r2SCAN+D4 run on tolovkite (IrSbS) [No. 198] finished: net magnetic moment = 0.00 μB/atom
DFT-r2SCAN run on CsZnAlAs2 [I-4m2] finished: net magnetic moment = 0.00 μB/atom
DFT-r2SCAN run on SrAl₂O(BO₃)₂ [No. 155] finished: net magnetic moment = 0.00 μB/atom
r2SCAN+rVV10 run on TiN₂O₂F₆ [No. 164] finished: net magnetic moment = 0.00 μB/atom
r2SCAN+rVV10 run on Mg₃ZnO₂(NO₃)(OH)₃ [No. 4] finished: net magnetic moment = 0.00 μB/atom
DFT-r2SCAN run on Se₈S [No. 5] finished: net magnetic moment = 0.00 μB/atom
r2SCAN+rVV10 run on Nb3TeIBr3Cl3 [Cm] finished: net magnetic moment = 0.00 μB/atom
r2SCAN+U run on NiWO₄ [No. 13] finished: net magnetic moment = 0.00 μB/atom
DFT-r2SCAN run on MgTi₃N₄ [No. 65] finished: net magnetic moment = 0.00 μB/atom
r2SCAN+rVV10 run on ZnTlAlSiAs₄ [No. 82] finished: net magnetic moment = 0.00 μB/atom
DFT-r2SCAN run on Ca2Nb2O6F [I4122] finished: net magnetic moment = 0.09 μB/atom
DFT-r2SCAN run on Ho₆IrO₁₂ [No. 148] (remark: 4f moments left out; the magnetic order is undecided) finished: net magnetic moment = 0.16 μB/atom